O vacancy plus H close to the interface between monoclinic-phase HfO<sub>2</sub>(001) and amorphous SiO<sub>2</sub>, at a depth of 0.7 Å in monoclinic HfO<sub>2</sub> from interface 1
functional: r2SCAN
remark: one site in one model; shallow levels aren't counted; the passivant doesn't stay bonded at the defect; includes a wider rearrangement of the stack; its rebonding leaves an atom further out short of a bond; its depth differs with its charge
stable charge with the Fermi level at the VBM of monoclinic HfO2: 3 e
stable charge with the Fermi level at the CBM of monoclinic HfO2: -1 e

N_Se in the top Se plane paired with the nearest-site N_Se in the bottom plane of free-standing ML 2H-MoSe<sub>2</sub>
functional: rev-vdW-DF2
remark: such values missed their lab check
transition level above valence band (0/-1): 1.30 eV
transition level below conduction band (0/-1): 0.19 eV
transition level relative to the vacuum level (0/-1): -4.23 eV
transition level above valence band (-1/-2): 1.43 eV
transition level below conduction band (-1/-2): 0.06 eV
transition level relative to the vacuum level (-1/-2): -4.10 eV

surface reaction Pt(PF<sub>3</sub>)* ⟶ Pt* + PF<sub>3</sub>* over Si-terminated PtSi (011) (b < a < c) bearing 10.1 Si per nm² of precoverage, periodic surface cell of 1.58 square nanometres
functional: optB88-vdW//rev-vdW-DF2
remark: this method puts whole depositions too far uphill; the surface itself rearranges
reaction energy (each species adsorbed separately): 0.75 eV

Ga DB backed by three N atoms near the interface of SiO<sub>2</sub> with the polar faces of Al<sub>0.25</sub>Ga<sub>0.75</sub>N, 0.6 Å into the Al0.25Ga0.75N from interface 1, the metal face, (0001), of Al0.25Ga0.75N against SiO2, total charge 0, reaction: among the atoms of Ga-H + HF, a step that breaks Ga-H and F-H and forms Al-F and H-H
functional: r2SCAN
remark: one path at one site in one model; an end point may not be fully relaxed; the path dips below its start; not checked against measurements
reaction energy (final less initial state): -0.59 eV

InP (F-43m), Fe on In's site at the P core of the 90° Shockley partial, Burgers vector 1/6⟨112⟩, line along ⟨110⟩, glide plane (111), core structure: glide set, with the double-period reconstruction, one defect per 16.7 Å of line
functional: r2SCAN
remark: not checked against measurements
transition level above the bulk valence band (0/-1, in the bulk): 0.71 eV

cubic ordered Ga<sub>0.875</sub>Al<sub>0.125</sub>As (F-43m), Pt on the Ga site (Pt<sub>Ga</sub>), chemically ordered alloy, 4a site, 4 As neighbors, mean bond length 2.46 Å
functional: DD-RSH-CAM
highest stable charge: 1 e
lowest stable charge: -2 e

Sr,Ta-codoped polar orthorhombic ZrO<sub>2</sub> (Pca2₁) with 6.25% Sr and 12.5% Ta on the cation sites, all stresses relaxed to zero, one SQS model Zr<sub>26</sub>Ta<sub>4</sub>Sr<sub>2</sub>O<sub>64</sub>, homogeneous (not domain-wall) switching with polar and spacer layers swapped
functional: r²SCAN+rVV10
mean travel of the anions relative to the cations: 0.528 Å
effective charge of an anion over its travel: -1.99 e

HF adsorbed on the Si-terminated TaSi<sub>2</sub>(10-12) surface pre-covered by 19.6 F nm⁻², periodic surface cell of 1.53 square nanometres
functional: rev-vdW-DF2
remark: the surface itself rearranges; the layer rearranges into a lower form than its reference; the layer has a lower arrangement that the search missed; may include a further rebuilding of the surface
shortest bond from adsorbate F to surface Si: 1.96 Å
F-H bond length within the adsorbate: 0.98 Å

T-phase (P42/nmc) HfO<sub>2</sub> (101) film with 6 layers of metal ions and vacuum on both sides, indexed on a 3.6 × 3.6 × 5.2 Å cell, with 2 H2O taken up on each face, doped with 2 Gd for Hf and 1 O vacancy per 45 Å² cell, dopants in the second cation layer at the face with the lower vacuum level before doping
functional: LDA on r²SCAN+rVV10 geometries
remark: not checked against measurements
solution energy (taking up bixbyite Gd2O3 and giving off monoclinic HfO2): -0.481 eV per Gd

C (Fd-3m), Pd on C's site, charge 0, spin 1, about C3v symmetry, nucleus: C with 4 C at 1.51 to 1.56 Å and 1 Pd at 2.49 Å, 2.49 Å from the atom with the most spin, mean of 3 alike
functional: DD-PBE0 on HSE06 geometries
isotropic ¹³C hyperfine coupling a: -6.31 MHz
axial ¹³C hyperfine coupling b (A∥ = a + 2b): 0.40 MHz
net spin on the atom (in its Voronoi cell): -0.003 electrons

4H-SiC (P6<sub>3</sub>mc), As interstitial (As<sub>i</sub>), 4H, q=0, 1 unpaired electron(s), defect concentration 1e20 /cm³
functional: PBEsol (partly with r²SCAN force constants) + T-matrix and Boltzmann transport
remark: the same calculation in r2SCAN missed its lab check; leaves out scattering by the defect's spin or reorientation; from a small supercell, whose images affect the defect strongly; rough, as a distortion around the defect is nearly unstable
mean phonon-defect scattering rate (2 THz): 1.7 ns⁻¹
mean phonon-defect scattering rate (3 THz): 15 ns⁻¹
mean phonon-defect scattering rate (4 THz): 210 ns⁻¹
mean phonon-defect scattering rate (6 THz): 260 ns⁻¹
mean phonon-defect scattering rate (8 THz): 200 ns⁻¹
mean phonon-defect scattering rate (12 THz): 150 ns⁻¹

gaseous RuCpEt(CO)2, name: dicarbonyl(cyclopentadienyl)(ethyl)ruthenium
functional: G0W0@ωB97X-D3(BJ)//ωB97X-D3(BJ)
remark: not checked against measurements
binding energy of occupied level 1 (counted from the highest, with levels of like energy grouped): 8.2 eV
binding energy of occupied level 2 (counted from the highest, with levels of like energy grouped): 8.3 eV
binding energy of occupied level 3 (counted from the highest, with levels of like energy grouped): 8.9 eV
binding energy of occupied level 4 (counted from the highest, with levels of like energy grouped): 9.5 eV
binding energy of occupied level 5 (counted from the highest, with levels of like energy grouped): 10.0 eV
binding energy of occupied level 6 (counted from the highest, with levels of like energy grouped): 10.6 eV